- (0001)-oriented ilmenite SnZnO3 surface, 9.5 Å thick layer: DFT-PBE ionisation energy 6.9 eV
- GeSb2Te4, sheet: hybrid DFT (HSE06) (remark: doubtful) ionisation energy 4.7 eV
- (010)-oriented ZnBe3STeSe2 surface in Cm, #8, 7.6 Å thick layer: DFT (LDA) ionisation energy 6.3 eV
- AlCl3, two-dimensional (2D) nanosheet: DFT-PBE ionisation energy 8.0 eV
- (100)-oriented orthorhombic MnYO3 surface, 8.4 Å thick layer: DFT-PBEsol ionisation energy 4.2 eV
- MoSeS in C2/m, #12, two-dimensional (2D) nanosheet, N = 2 layers: DFT (r2SCAN) ionisation energy 5.4 eV
- (11-20)-oriented Cd2SeTe surface in P3m1, #156, 13.3 Å thick layer: HSE06@PBE ionisation energy 5.8 eV
- PtSnS2Se2 in Pm, #6, two-dimensional (2D) nanosheet, number of layers: 1: DFT (LDA) (remark: doubtful) ionisation energy 6.0 eV